Calculated properties

Mg2SnHg2S5 (R3m) was studied in r²SCAN, where its length of lattice vector a equals 3.846 Å, its c equals 47.71 Å, its density ρ equals 5.940 g/cc, its average nearest-neighbor distance ⟨d$_{NN}$⟩ equals 2.687 Å, its smallest first-neighbour distance of sulfur equals 2.614 Å and its maximum distance from S to its first-shell neighbors equals 2.873 Å.